In₂Po₂Se (Cc, #9) was studied in r2SCAN+rVV10, where its density equals 6.82 g/cm³ and its cohesive energy equals 2.96 eV/atom.

Within r2SCAN+rVV10, AgAuO2 (I41/amd) is found to have a density of 9.04 g/cm³ and a cohesive energy of 3.23 eV/atom.

BaCrI4 (I41md) was studied in PBE, where its density equals 4.12 g/cm³, its energy above competing phases equals 127 meV/atom and its cohesive energy equals 2.86 eV/atom.

Ag₃Cu₂F₇ (Cmmm, #65) was studied in r2SCAN, where its density equals 6.38 g/cm³ and its cohesive energy equals 3.35 eV/atom.